First-principles data

Q: What does DFT-PBEsol give for a slab model of the (010) surface of Ta-W-Mo compound TaWMo<sub>2</sub> (thickness: approx. 9 Å, indexing: ordered cell)?
A: The theoretical band-gap energy is 0.00 eV.

Q: What does DFT-PBEsol give for the titanium selenide Ti<sub>2</sub>Se<sub>3</sub> (P2<sub>1</sub>/m, #11)?
A: The volume is 19.4 Å³ per atom.

Task: estimate the DFT (r2SCAN) result for the (010) surface of strontium nickel fluoride SrNiF<sub>4</sub> (Cmc2<sub>1</sub>, #36) (14.3 Å thick layer) (remark: not the ground state).
Answer: highest spin magnetic moment among all atomic sites 1.755 μB

Q: What does optB88-vdW give for neutral interstitial B (B<sub>i</sub>) in Sc-Pd-Zn compound ScPd<sub>14</sub>Zn (P4/mmm, #123) (periodic cell with 32 atoms)?
A: The electronic density of states near the Fermi level (within about 0.4 eV) is 0.952 states/eV per atom.

Q: What does DFT-PBEsol give for the (101) surface of Ca-Y-Au compound CaY<sub>2</sub>Au<sub>3</sub> (P4/mmm, #123) (10.1 Å thick layer)?
A: The work function Φ is 3.44 eV.

Task: estimate the hybrid DFT (HSE06) result for LaPdGa (P31m).
Answer: electronic density of states near the Fermi level (within about 0.4 eV) 0.507 states/eV per atom

Task: estimate the DFT (r2SCAN) result for the (110) surface of Fe2NiAs (I-4) (12.9 Å film) (remark: doubtful: it includes the strain energy of another functional's geometry).
Answer: surface formation energy 0.74 J/m2

Q: What does hybrid DFT (HSE06) give for the (10-10) surface of Sr2PtSn6 (P-3m1) (11.6 Å film)?
A: The work function Φ is 3.17 eV.

Task: estimate the DFT-PBEsol result for a neutral Ga vacancy in YRu2Ga2C (P4/mmm) (24-atom cell, from the pure elements).
Answer: formation energy 1.41 eV

Task: estimate the DFT (r2SCAN) result for the (010) surface of Cu-Zn-Ga compound CuZn<sub>3</sub>Ga (Cmcm, #63) (5.7 Å thick layer).
Answer: avg. NN distance r<sub>NN</sub> 2.507 angstrom, distance between the top and bottom atomic planes of the slab 4.055 angstrom and smallest interatomic separation 2.460 angstrom

Q: What does DFT (r2SCAN) give for the (001) surface of sodium molybdenum fluoride NaMoF<sub>6</sub> (Fm-3m, #225) (4.2 Å thick layer)?
A: The highest spin magnetic moment among all atomic sites is 0.592 μB.

Q: What does DFT (r2SCAN) give for a neutral Ag vacancy (site 3 of 7) in Ag14GaGe (Amm2) (32-atom cell)?
A: The electronic density of states near the Fermi level (within about 0.4 eV) is 0.284 states/eV per atom.

Q: What does r2SCAN+SOC give for the Y-Ag-Zn compound Y<sub>3</sub>AgZn<sub>2</sub> (P4/mmm, #123)?
A: The electronic density of states near the Fermi level (within about 0.2 eV) is 0.773 states/eV per atom.

Q: What does hybrid DFT (HSE06) give for hexagonal Ni<sub>3</sub>In(10-10) (9.1 Å thick layer)?
A: The electronic density of states near the Fermi level (within about 0.2 eV) is 0.275 states/eV per atom, the spin polarization near the Fermi level is -16.22 % and the highest spin magnetic moment among all atomic sites is 0.936 μB.

Q: What does DFT (r2SCAN) give for WMoO4 (C2/m)?
A: The a is 14.51 angstrom, the b is 2.835 angstrom and the length of lattice vector c is 10.03 angstrom.

Task: estimate the DFT-PBEsol result for Ge at the O position (GeO) (4-fold site) in In<sub>2</sub>Si<sub>2</sub>O<sub>7</sub> (Fd-3m, #227) (1 out of 28).
Answer: theoretical maximum bandgap in the neighbourhood of the Fermi energy 1.037 eV and theoretical HOMO-LUMO gap 1.037 eV

Task: estimate the DFT-PBEsol result for Mg<sub>2</sub>ZnS<sub>2</sub>Se (Cmc2<sub>1</sub>, #36).
Answer: volume 22.5 Å³ per atom

Q: What does DFT (r2SCAN) give for Cl at the O position (ClO) (site 1 of 2) in Rh2O3(II)-type Fe<sub>2</sub>O<sub>3</sub> (1 out of 24) (remark: doubtful: the run may have ended in a false, metastable or unconverged electronic or spin state)?
A: The net spin magnetization integrated over the cell is 63 μB.

Task: estimate the N12 result for a neutral Ta vacancy in Ta2NbMo3 (P4/mmm) (24-atom cell).
Answer: electronic density of states near the Fermi level (within about 0.4 eV) 0.868 states/eV per atom

Q: What does vdW-DF3-opt2 give for the calcium scandium zirconium nitride CaSc<sub>2</sub>Zr<sub>3</sub>N<sub>6</sub> (P-1, #2)?
A: The electronic density of states near the Fermi level (within about 0.4 eV) is 0.206 states/eV per atom.

Q: What does DFT (r2SCAN) give for the Y-Ag-Al compound YAg<sub>2</sub>Al (Fm-3m, #225)?
A: The a is 6.803 angstrom.

Q: What does hybrid DFT (HSE06) give for BaMgAsF(100) (P4/nmm, #129) (13.1 Å thick layer)?
A: The surface formation energy is 0.76 J/m2.

Q: What does hybrid DFT (HSE06) give for Tl<sub>2</sub>HgGeTe<sub>4</sub>(100) (I-42m, #121) (4.2 Å thick layer)?
A: The ionization potential is 5.40 eV.

Q: What does WC give for a 2D sheet of Hf<sub>2</sub>Pt<sub>2</sub>S<sub>3</sub>Se<sub>5</sub> (remark: doubtful)?
A: The ionization potential is 5.50 eV.